Ca5GeSi2 in I4/mcm was studied in r2SCAN, where its energy of formation equals -0.64 eV/atom.